- barium magnesium sulfide BaMg₂S₃ (space group Cc, No. 9): r²SCAN, of the electrons alone, at long wavelengths optical refractive index 2.050, birefringence 0.073
- potassium bismuth oxide KBiO₂ (space group C2/c, No. 15): r²SCAN, of the electrons alone, at long wavelengths optical refractive index 1.986, birefringence 0.311
- SmBiP₂O₈ (space group P2₁, No. 4): r²SCAN, of the electrons alone, at long wavelengths optical refractive index 1.933, birefringence 0.069
- LiNaTeO₄ (space group Pmc2₁, No. 26): r²SCAN, of the electrons alone, at long wavelengths optical refractive index 1.759, birefringence 0.252
- AcBiO2Se (space group I4mm): r²SCAN, of the electrons alone, at long wavelengths optical refractive index 2.710, birefringence 0.233
- calcium titanium oxide Ca₂TiO₄ (space group Pnma, No. 62): r²SCAN, of the electrons alone, at long wavelengths optical refractive index 1.806, birefringence 0.078
- BiAsO₄ (space group I4₁/amd, No. 141): r²SCAN, of the electrons alone, at long wavelengths optical refractive index 2.099, birefringence 0.125 [experimental value: BiAsO4 (β, I41/a): refractive index = 2.2 (at 589 nm, only one index listed)]
- sodium dysprosium titanium oxide NaDyTi₂O₆ (space group Pmn2₁, No. 31): r²SCAN, of the electrons alone, at long wavelengths optical refractive index 2.345, birefringence 0.107